Calculated properties

InGaZnO4 in a low-density amorphous state at 5.53 g/cm³, Ga atom (neighbours O at 1.85, 1.89, 1.91 and 2.03 Å; H at 1.69 Å; nearest metal In at 2.95 Å; 1.69 Å from the defect) at an O vacancy holding one H (charge -1; as H on metal; the missing O was bonded to 3 In and 1 Ga; nearest metals Ga at 2.0 Å, In at 2.2 Å, In at 2.3 Å, In at 2.7 Å and In at 3.0 Å) | r2SCAN (remark: such values missed their lab check; a learned potential made the glass; metals trap two of the electrons, and in HSE06 such forms are almost never as stable as charge +1) | nuclear quadrupole coupling constant C_Q of ⁷¹Ga: 13.7 MHz | quadrupole asymmetry parameter η: 0.50